DFT results

SiH3(NEt2) adsorbed on bare Ru(0001) (coverage 0.99 per nm², reacted: split into SiC4H10N (on Ru) and 3 × H (on Ru), 2 Si-H and 1 C-H bonds opened) was studied in vdW-DF2, where its minimum Si-Ru distance between adsorbate Si and surface Ru equals 2.39 Å.